Calculated properties

Calculations on ordered Al0.5Ga0.5N (space group P3m1) (2/2 superlattice) with GGA-PBEsol yield an incompressibility of 196 GPa.
With GGA-PBEsol, we obtain for intermetallic AlAg (space group P-3m1) (4/4 superlattice) an incompressibility of 99 GPa.
With PET-OMat-S (machine-learned potential), we obtain for intermetallic ScCo2Al2 (space group I4/mmm) an incompressibility of 112 GPa.
With SevenNet-0 (machine-learned potential), we obtain for intermetallic Cr2FeAl (space group Immm) an incompressibility of 193 GPa.
With PET-MAD-S 1.6 (machine-learned potential), we obtain for intermetallic PdPtIn3Ga (space group Pma2) (2/2 superlattice) an incompressibility of 90 GPa.
With PET-OMat-S (machine-learned potential), we obtain for intermetallic LaYNi2Au (space group Amm2) (1/1 superlattice) an incompressibility of 78 GPa.
With PET-OMAD-S (machine-learned potential), we obtain for KInSb (potassium indium antimonide) (space group C2/m) an incompressibility of 21 GPa.
Calculations on Ni2N (nickel nitride) (space group Pnnm) with SevenNet-0 (machine-learned potential) (remark: doubtful: it relaxed to a cell whose proportions differ from the given one's by over 8%) yield an incompressibility of 217 GPa.
Measurements on Ag (Fm-3m) find a bulk modulus of 105 GPa. Calculations on 2H-Ag with LDA yield an incompressibility of 131 GPa.
With GGA-PBEsol, we obtain for BaSiGe (space group P2/c) (2/2 superlattice) an incompressibility of 51 GPa.
Calculations on ordered Cd0.5Hg0.5Se (space group P-4m2) (3/3 superlattice) with GGA-PBEsol yield an incompressibility of 52 GPa.
Calculations on NbCo4Cu (space group F-43m) with MACE-MPA-0 (machine-learned potential) yield an incompressibility of 207 GPa.
Calculations on intermetallic Y2Cr2In (space group Cmmm) with PET-OMat-S (machine-learned potential) (remark: doubtful: it relaxed to a cell whose proportions differ from the given one's by over 8%) yield an incompressibility of 65 GPa.
With PET-MAD-S 1.6 (machine-learned potential), we obtain for ordered YAgSi0.5Ge0.5 (space group P-3m1) (2/2 superlattice) an incompressibility of 83 GPa.
With EAM (force field), we obtain for intermetallic Ti3Ag3Pt2 (space group R-3m) (1/1 superlattice) an incompressibility of 134 GPa.
Calculations on intermetallic Ta2Ti2WRu3 (space group P4/mmm) (4/4 superlattice) with GGA-PBEsol yield an incompressibility of 242 GPa.
Calculations on BAl2PSb2 (space group Imm2) with GGA-PBEsol yield an incompressibility of 72 GPa.
Calculations on intermetallic MgZrNi4 (space group F-43m) with EAM (force field) yield an incompressibility of 144 GPa.
Calculations on ordered Sr0.5Ca0.5GeN (space group P4mm) (1/1 superlattice) with GGA-PBEsol yield an incompressibility of 80 GPa.
Calculations on MoWPt4Co2 (space group Amm2) (1 + 1 superlattice) with SevenNet-l3i5 (machine-learned potential) yield an incompressibility of 243 GPa.
As measured, MgO (periclase, Fm-3m) has a bulk modulus of 163 GPa (adiabatic). Calculations on wurtzite MgO (space group P63mc) with r²SCAN yield an incompressibility of 121 GPa.
With r²SCAN, we obtain for SrAgBi (space group P63mc) an incompressibility of 36 GPa.
With PET-OMAD-S (machine-learned potential), we obtain for ordered AlSb0.5As0.5 (space group P-3m1) (2/2 superlattice) an incompressibility of 71 GPa.
With EAM (force field), we obtain for intermetallic Ta2Cu3Ni3 (space group P-6m2) an incompressibility of 202 GPa.